Simulation summary

According to B3LYP-D4/C-PCM with 12 explicit outer waters, [TaO(C2H4NO2)2(OH)2]- (solvent: water) (pentagonal bipyramidal, singlet, ligand bound by 2 amine N and 2 carboxyl O; ligand, in any protonation state: glycinate) has a Ta–O(ligand carboxyl) bond distance (mean) of 2.125 Å, an average bond distance between Ta and the amine N of the ligand of 2.314 Å, a mean distance from tantalum to its oxo oxygen atoms of 1.824 Å, a mean tantalum–oxygen distance for coordinated OH⁻ of 2.057 Å, a number of solute–H···OH₂ hydrogen bonds to the outer waters of 3 and a number of solute–outer water hydrogen bonds with the solute as acceptor of 9.